formula	symmetry	case	theory	E(ε) − E(0) [meV atom⁻¹]	average of the two in-plane principal stresses (tension taken as positive) [GPa]
MnZnTe2	P-4m2	+1.5% biaxial strain in the (001) plane	MACE-MPA-0 (machine-learned potential)	1.934	0.652